First-principles data

compound & system & functional & remark & result \\
\hline
the gas-phase oxidative addition Pt(CH3)2(cod) + HBr → PtH(CH3)2(cod)Br & cod: 1,5-cyclooctadiene & ωB97X-D3(BJ) & the path may end in a higher isomer of the product & distance in the product between the formerly bonded Br and H atoms 4.10 Å; Br–H Mayer bond order in the product (broken bond) 0.11; r(Pt–Br) for the bond formed in the product 2.57 Å; Mayer's bond order for the new platinum-bromine bond in the reaction product 0.65; r(Pt–H) for the bond formed in the product 1.55 Å; Mayer's bond order for the new platinum-hydrogen bond in the reaction product 0.79 \\
first-order saddle point along the gas-phase oxidative-addition pathway from Ru(C$_{6}$H$_{6}$) + HBr to RuH(C$_{6}$H$_{6}$)Br & singlet PES & ωB97X-D3(BJ) & spin-contaminated & d(Br–H) of the breaking bond 1.44 Å; Mayer bond order for the Br-H bond being cleaved 0.91; length of the forming Ru–Br bond 2.61 Å; Mayer bond order (MBO) of the Ru–Br bond being formed 0.39; length of the forming Ru–H bond 2.61 Å; Mayer bond order (MBO) of the Ru–H bond being formed 0.05 \\